Crystal  Space group  Functional  Remark  Result
Pd5Zn  Cmmm  r2SCAN  -  field gradient Vzz (Zn) 0.53 ×10²¹ V/m²; field gradient's asymmetry (Zn) 0.28; quadrupole coupling size (Zn) 1.57 MHz; highest NQR line (Zn) 0.464 MHz
Ba3 Ga3 O14 Si2 Ta1  #150  r2SCAN  -  shear modulus 49.0 GPa; Young's modulus 126 GPa; Poisson ratio 0.29; density 5.48 g/cm³; hydrostatic bulk modulus 101 GPa; universal anisotropy index 0.15
Br6 Hf1 K1 Na1  #163  r²SCAN+rVV10  -  field gradient Vzz (K) -0.017 ×10²¹ V/m²; field gradient's asymmetry (K) 0.00; quadrupole coupling size (K) 0.025 MHz; highest NQR line (K) 0.012 MHz; field gradient Vzz (Na) 0.17 ×10²¹ V/m²; field gradient's asymmetry (Na) 0.00
Cs2 F12 Na1 Sc3  #166  HSE06  -  theoretical least direct gap 8.69 eV; theoretical band gap with spin-orbit coupling 8.65 eV
Ca1 Cl6 Cs2 Cu2  #12  r²SCAN+rVV10  -  mean Bader charge (Cs) 0.88 e; mean Bader charge (Ca) 1.57 e; mean Bader charge (Cu) 0.59 e; mean Bader charge (Cl) -0.75 e
Ag2 Au1 In1 Mg2 Sc2  #115  r2SCAN  -  shear modulus 33.9 GPa; Young's modulus 89.3 GPa; Poisson ratio 0.32; density 7.12 g/cm³; hydrostatic bulk modulus 81.1 GPa; universal anisotropy index 2.0
Ca5Ga  P4/mmm  r2SCAN  metallic, and in good metals electrons carry most of the heat  electronic thermal conductivity by Wiedemann Franz at 300 K 38 W/(m K); bulk over shear modulus 1.51; longitudinal sound speed 4.49 km/s; transverse sound speed 2.67 km/s; mean sound speed 2.95 km/s; Debye temperature 265 K; minimum lattice thermal conductivity 0.50 W/(m K)
C14H15ClCuN2O7  #2  r²SCAN+rVV10  -  field gradient Vzz (Cu) 12.6 ×10²¹ V/m²; field gradient's asymmetry (Cu) 0.75; quadrupole coupling size (Cu) 67.3 MHz; highest NQR line (Cu) 36.7 MHz; field gradient Vzz (Cl) 13.1 ×10²¹ V/m²; field gradient's asymmetry (Cl) 0.18
Y2BiSb  R-3m  r²SCAN+rVV10  -  electrons per atom (filled shells, Y 4d) 1.9; electrons per atom (filled shells, Bi 6s) 1.6; band centre from the Fermi level (filled shells, Bi 6s) -10.78 eV; electrons per atom (filled shells, Bi 6p) 3.9; band centre from the Fermi level (filled shells, Bi 6p) -2.19 eV; electrons per atom (filled shells, Sb 5s) 1.5
Cu1 Fe1 Zr2  #225  r2SCAN  -  plasma frequency 4.43 eV; rms Fermi velocity 4.15 ×10⁵ m/s; resistivity times mean free path 11.3 ×10⁻¹⁶ Ω m²; spin polarisation of current 31 %
Ga5 Nb1 Rh6  #71  r2SCAN  -  reflectance (450 nm) 51 %; reflectance (550 nm) 53 %; reflectance (633 nm) 50 %; reflectance (650 nm) 50 %
Cl2 I1 Ti1  #38  r²SCAN+U+rVV10 shifted to the HSE06 gap  -  refractive index at long wavelengths 2.06; electronic permittivity 4.25; refractive index at 589 nm 2.20; birefringence at long wavelengths 0.189; birefringence at 589 nm 0.254; onset of direct absorption at 1 per μm 2.43 eV
Ag1 F12 Rh2  #2  HSE06  -  theoretical least direct gap 1.71 eV
Au2 Cu1 K1 S2  #12  r²SCAN+rVV10  -  theoretical least direct gap with spin-orbit coupling 1.55 eV
Ge5 S28 Y12  #1  r²SCAN+SOC  -  valence spin splitting 9 meV; valence spin splitting coefficient α 0.10 eV Å; conduction spin splitting 0.00 meV
Pd1 Sc1 Si2  #63  r2SCAN  -  formation energy -0.73 eV/atom
Au2 Ge2 La3  #12  r2SCAN  -  permittivity at 633 nm (ε1) 2.0; permittivity at 633 nm (ε2) 17
Al20 Er1 V2  #227  r2SCAN  -  reflectance (450 nm) 64 %; reflectance (550 nm) 66 %; reflectance (633 nm) 68 %; reflectance (650 nm) 69 %
Ca2 Pt4 Sc3  #14  r2SCAN  -  field gradient Vzz (Ca) -0.93 ×10²¹ V/m²; field gradient's asymmetry (Ca) 0.69; quadrupole coupling size (Ca) 0.918 MHz; highest NQR line (Ca) 0.187 MHz
Al3 Sb3 Ti4 Zr6  #189  r2SCAN  -  mean Bader basin volume (Zr) 18.7 Å³; mean Bader basin volume (Ti) 12.8 Å³; mean Bader basin volume (Al) 22.6 Å³; mean Bader basin volume (Sb) 28.9 Å³
Ag8 Si1  #139  r2SCAN  -  plasma frequency 6.12 eV; rms Fermi velocity 9.73 ×10⁵ m/s; resistivity times mean free path 13.4 ×10⁻¹⁶ Ω m²; lowest plasma frequency 5.93 eV; highest plasma frequency 6.48 eV; resistivity times mean free path along best axis 11.6 ×10⁻¹⁶ Ω m²
Cu3 Pt4 Si1  #139  r2SCAN  -  resistivity times mean free path along worst axis 12.6 ×10⁻¹⁶ Ω m²
Ca3 Ga2 Ir2  #57  r2SCAN  -  states at the Fermi level 0.38 per eV per atom
B1 Pd1 W1  #63  r2SCAN  -  field gradient Vzz (W) 7.26 ×10²¹ V/m²; field gradient's asymmetry (W) 0.07; field gradient Vzz (Pd) -1.86 ×10²¹ V/m²; field gradient's asymmetry (Pd) 0.80; quadrupole coupling size (Pd) 29.7 MHz; highest NQR line (Pd) 8.11 MHz